First-principles data

Within HSE06 ΔSCF on r2SCAN+rVV10 geometries, a C atom (bonded to 3 H and N; C-N 1.48 Å; one of 2 alike) of intact adsorbed Hf(NEtMe)4 on OH-terminated amorphous InGaZnO4 (6.9 OH nm⁻²) (adsorbed at a surface density of 0.43 × 10¹⁴ per cm²) (remark: not checked against measurements; one small patch, and a learned potential made the glass; the surface is metastable, as it has a lower form; at best metastable, as a reacted form is lower) is found to have a core-level C 1s binding-energy shift (relative to C bonded to 3 H and N in gaseous Hf(NEtMe)4, a mean over 4 such atoms) of -0.27 eV. Within RPBE on r2SCAN+rVV10 geometries, the Mo/o-HfO2/Mo stack in short circuit ((001)-oriented Pca2_1 film, (110)-oriented metal) (8 cation planes thick, bcc Mo strained to fit the film, abrupt single-domain model, polarization counted from cubic fluorite, with 1/2 O added for each outermost cation at its top interface, at the bottom electrode) (remark: the same calculation in r2SCAN+rVV10 missed its lab check; includes any change in the interface's bonding) is found to have a change in the electron barrier on polarization switching (pointing away from the electrode minus toward it) of -0.53 eV. The Nb–La complex (Nb_Hf–La_Hf) in m-hafnium oxide (charge -1, spin 1/2, about C1 symmetry, nucleus: Nb with 7 O at 1.97 to 2.27 Å, part of the defect and with the most spin) was studied in HSE06 (remark: transition-metal guests' couplings missed their lab check; much of the isotropic part may be the PAW potential's error; the PAW potential put a test molecule's isotropic part far off; the orbital term is left out, and may be large), where its principal ⁹³Nb hyperfine value (smallest in size) equals -101 MHz, its principal ⁹³Nb hyperfine value (middle in size) equals -213 MHz, its principal ⁹³Nb hyperfine value (largest in size) equals -459 MHz and its core-polarization part of the isotropic ⁹³Nb hyperfine coupling equals -48.3 MHz. P transport along the Σ9 (221) symmetric [1-10]-tilt grain boundary in face-centered cubic Rh was studied in RPBE (remark: the same calculation in r2SCAN missed its lab check; may depend on the cell's width), where its activation energy in the easiest direction minus the bulk's equals -1.21 eV and its activation energy in the easiest direction minus the bulk's, plus the segregation energy equals -2.89 eV. the reaction AlH2(acac)* → AlH(acac)* + H* on Al/Ru-terminated RuAl(110) (acac: acetylacetonate) was studied in harmonic transition-state theory on rev-vdW-DF2 (remark: this method missed its lab check on barriers), where its log10 of the forward rate constant in s⁻¹ (200 °C) equals 12.1, its log10 of the forward rate constant in s⁻¹ (300 °C) equals 12.3, its log10 of the forward rate constant in s⁻¹ (400 °C) equals 12.5 and its log10 of the reaction probability per collision from the gas (300 °C) equals 0.0. Within RPBE on rescaled r2SCAN geometries, an unsupported (001) film with a thickness of 0.71 nm, made of Al3Ru2 [I4/mmm, No. 139] (5 atomic layers, Al termination top and bottom, bulk-truncated d_12(Al–Ru) = 1.26 Å) is found to have a density of states at the Fermi level of 0.192 states/(eV atom). A substitutional Ir impurity at the C site (Ir_C) in 4H-silicon carbide (polytype 4H, site C(k), defect charge -1, Ir off-site after relaxation) was studied in r2SCAN + T-matrix (remark: not checked against measurements; the defect's scattering is probably a little low; a charged defect's resonance can depend on the cell's size), where its lowest resonant phonon-scattering frequency (sharp or broad, from the scattering phase shifts) equals 3.4 THz. Within binary-encounter-Bethe (BEB) theory on G0W0 levels//ωB97X-D3(BJ), gaseous AlMe2(NEtMe) (name: (ethylmethylamido)dimethylaluminium) (remark: not checked against measurements) is found to have a total electron-impact ionization cross section at 10 eV of 0.280 Å², a total electron-impact ionization cross section at 12 eV of 0.998 Å², a total electron-impact ionization cross section at 15 eV of 3.20 Å², a total electron-impact ionization cross section at 20 eV of 8.21 Å², a total electron-impact ionization cross section at 30 eV of 15.2 Å² and a total electron-impact ionization cross section at 50 eV of 20.5 Å². Within rev-vdW-DF2, CH4* on CH3-precovered Ir(211), 8.2 CH3 nm⁻² (lateral cell area: 1.09 nm²) is found to have a C-H bond length within the adsorbate of 1.10 Å. perovskite-type KTaO3 ((110) film at +2% biaxial strain, space group Cmm2) was studied in PBEsol (remark: not checked against measurements), where its lowest zone-center optical phonon (20-atom cell, no LO-TO splitting) equals 58 cm-1 and its highest zone-center optical phonon (20-atom cell, no LO-TO splitting) equals 892 cm-1. Within r2SCAN, the recoil ejection of MoO from the surface of 1L MoS2 with 0.7 O_S substitutions per nm² (outward-normal kick to the whole MoO group incl. shared ligands, 5 Mo-S and 2 O-Mo bonds to the surface, Mo 1.63 Å below the highest atom, 1.40 nm² cell, 0 K) is found to have a mean Bader charge of the S bonded to it (before the kick) of -0.56 e. Within LAK on r2SCAN geometries, an O atom (bonded to 3 In and 1 Zn; 3.92 Å from the defect) at two interstitial H from a split H2 (charge 0; as one H on metal and a hydroxyl; the metals nearest to either H are In at 1.8 Å, Zn at 2.3 Å, Zn at 2.4 Å, In at 2.8 Å and In at 2.8 Å) in amorphous In-Zn-O with In:Zn = 5:1 (remark: such values missed their lab check; a learned potential made the glass) is found to have a quadrupole coupling C_Q of ¹⁷O of -1.94 MHz.